Simulation summary

With LDA, we obtain for orthorhombic Pb3CdTe4 (Imma) (-0.8% isotropic strain within the (100) plane) an elastic strain energy of 1.761 meV/atom and a mean in-plane stress σ∥ (positive = tensile) of -1.189 GPa.